r2SCAN gives AsBaBeFO4 [Cc] an average QTAIM charge of Ba of 1.72 e, an average QTAIM charge of Be of 1.77 e, an average QTAIM charge of As of 2.82 e, an average QTAIM charge of O of -1.35 e and an average QTAIM charge of F of -0.90 e. r2SCAN+U predicts that CaEu3V4O12 (calcium europium vanadium oxide) [Pm] has an average QTAIM charge of Ca of 1.61 e, an average QTAIM charge of Eu of 1.88 e, an average QTAIM charge of V of 2.11 e and an average QTAIM charge of O of -1.31 e. r2SCAN+rVV10 predicts that C19H12O2S [P-1] has an average QTAIM charge of C of 0.07 e, an average QTAIM charge of H of 0.07 e, an average QTAIM charge of O of -1.20 e and an average QTAIM charge of S of 0.25 e. r2SCAN gives CsRuInH6 [P312] an average QTAIM charge of Cs of 0.83 e, an average QTAIM charge of Ru of 0.20 e, an average QTAIM charge of In of 1.15 e and an average QTAIM charge of H of -0.36 e. r2SCAN gives intermetallic TiPt14Cu [P4/mmm] an average QTAIM charge of Ti of 1.70 e, an average QTAIM charge of Pt of -0.16 e and an average QTAIM charge of Cu of 0.50 e. r2SCAN predicts that Ca2AgZn [P21/m] has an average QTAIM charge of Ca of 1.33 e, an average QTAIM charge of Ag of -1.52 e and an average QTAIM charge of Zn of -1.13 e. r2SCAN+rVV10 gives Tl2AgScCl6 (thallium silver scandium chloride) [R-3] an average QTAIM charge of Tl of 0.79 e, an average QTAIM charge of Ag of 0.66 e, an average QTAIM charge of Sc of 2.00 e and an average QTAIM charge of Cl of -0.71 e. r2SCAN predicts that intermetallic V3MoFe2 [Cmmm] has an average QTAIM charge of V of 0.75 e, an average QTAIM charge of Mo of -0.73 e and an average QTAIM charge of Fe of -0.75 e. r2SCAN predicts that intermetallic Mg5Rh4Pd [P4/mmm] has an average QTAIM charge of Mg of 1.58 e, an average QTAIM charge of Rh of -1.62 e and an average QTAIM charge of Pd of -1.42 e. r2SCAN predicts that KCuCoSe3 [P21/m] has an average QTAIM charge of K of 0.81 e, an average QTAIM charge of Cu of 0.40 e, an average QTAIM charge of Co of 0.62 e and an average QTAIM charge of Se of -0.61 e. r2SCAN predicts that LaRuSiN [P4/nmm] has an average QTAIM charge of La of 1.82 e, an average QTAIM charge of Ru of -1.08 e, an average QTAIM charge of Si of 1.29 e and an average QTAIM charge of N of -2.03 e. r2SCAN+U predicts that Sr4NiCoFe2O12 [Cm] has an average QTAIM charge of Sr of 1.63 e, an average QTAIM charge of Ni of 1.49 e, an average QTAIM charge of Co of 1.75 e, an average QTAIM charge of Fe of 1.96 e and an average QTAIM charge of O of -1.14 e. r2SCAN gives CoRuAl2 [P4/mmm] an average QTAIM charge of Co of -1.71 e, an average QTAIM charge of Ru of -2.30 e and an average QTAIM charge of Al of 2.00 e. r2SCAN gives CuMgIn4S8 (copper magnesium indium sulfide) [R3m] an average QTAIM charge of Cu of 0.71 e, an average QTAIM charge of Mg of 1.70 e, an average QTAIM charge of In of 1.44 e and an average QTAIM charge of S of -1.02 e. r2SCAN gives Nd5Ru19P12 (neodymium ruthenium phosphide) [P-62m] an average QTAIM charge of Nd of 1.59 e, an average QTAIM charge of Ru of -0.15 e and an average QTAIM charge of P of -0.42 e. r2SCAN gives intermetallic Sr2Rh5Zn12 [R-3m] an average QTAIM charge of Sr of 1.34 e, an average QTAIM charge of Rh of -0.62 e and an average QTAIM charge of Zn of 0.03 e. r2SCAN predicts that CrSeTe3V2 [Cm] has an average QTAIM charge of Cr of 1.02 e, an average QTAIM charge of V of 1.18 e, an average QTAIM charge of Te of -0.78 e and an average QTAIM charge of Se of -1.06 e. r2SCAN predicts that intermetallic V6Ru5Pt [Cmmm] has an average QTAIM charge of V of 1.14 e, an average QTAIM charge of Ru of -1.06 e and an average QTAIM charge of Pt of -1.52 e. r2SCAN gives intermetallic MgNi4Al8 [I4/mmm] an average QTAIM charge of Mg of 1.64 e, an average QTAIM charge of Ni of -2.50 e and an average QTAIM charge of Al of 1.04 e. r2SCAN+rVV10 predicts that C7H4Ag2O6S [C2/c] has an average QTAIM charge of Ag of 0.71 e, an average QTAIM charge of H of 0.24 e, an average QTAIM charge of C of 0.29 e, an average QTAIM charge of O of -1.30 e and an average QTAIM charge of S of 3.36 e. r2SCAN+rVV10 gives CdPS4Tl [P2_1/m] an average QTAIM charge of Tl of 0.70 e, an average QTAIM charge of Cd of 1.06 e, an average QTAIM charge of P of 1.56 e and an average QTAIM charge of S of -0.83 e. r2SCAN+U predicts that FeO8RbSi3 [P-1] has an average QTAIM charge of Rb of 0.90 e, an average QTAIM charge of Fe of 1.94 e, an average QTAIM charge of Si of 3.34 e and an average QTAIM charge of O of -1.61 e. r2SCAN+rVV10 predicts that K2TlPbBr6 (potassium thallium lead bromide) [P2_1/c] has an average QTAIM charge of K of 0.86 e, an average QTAIM charge of Tl of 0.86 e, an average QTAIM charge of Pb of 1.19 e and an average QTAIM charge of Br of -0.63 e. r2SCAN predicts that SrIr4Si2 (strontium iridium silicide) [P4_2/mnm] has an average QTAIM charge of Sr of 1.35 e, an average QTAIM charge of Ir of -0.73 e and an average QTAIM charge of Si of 0.78 e. r2SCAN predicts that intermetallic Nb6SnBi [Pm-3] has an average QTAIM charge of Nb of 0.32 e, an average QTAIM charge of Sn of -0.91 e and an average QTAIM charge of Bi of -1.03 e. r2SCAN predicts that intermetallic Hf4MnBi2 [I4/mcm] has an average QTAIM charge of Hf of 1.06 e, an average QTAIM charge of Mn of -1.71 e and an average QTAIM charge of Bi of -1.27 e. r2SCAN+U gives Li2CaNpCl8 (lithium calcium neptunium chloride) [P-1] an average QTAIM charge of Li of 0.91 e, an average QTAIM charge of Ca of 1.62 e, an average QTAIM charge of Np of 2.37 e and an average QTAIM charge of Cl of -0.72 e. r2SCAN predicts that intermetallic Nb6NiAl2 [P-62m] has an average QTAIM charge of Nb of 0.40 e, an average QTAIM charge of Ni of -1.54 e and an average QTAIM charge of Al of -0.42 e. r2SCAN+rVV10 predicts that C12H10CuN4O4 [P2_1/c] has an average QTAIM charge of Cu of 1.17 e, an average QTAIM charge of C of 0.03 e, an average QTAIM charge of O of -0.63 e, an average QTAIM charge of N of 0.02 e and an average QTAIM charge of H of 0.09 e. r2SCAN gives intermetallic Ba6PdPtAu [P-31c] an average QTAIM charge of Ba of 0.90 e, an average QTAIM charge of Pd of -1.71 e, an average QTAIM charge of Pt of -1.88 e and an average QTAIM charge of Au of -1.71 e. r2SCAN gives intermetallic Mg5Pd4Ga [P4/mmm] an average QTAIM charge of Mg of 1.58 e, an average QTAIM charge of Pd of -1.66 e and an average QTAIM charge of Ga of -1.26 e. r2SCAN+U predicts that NaV2O4 [C2/c] has an average QTAIM charge of Na of 0.90 e, an average QTAIM charge of V of 2.05 e and an average QTAIM charge of O of -1.25 e.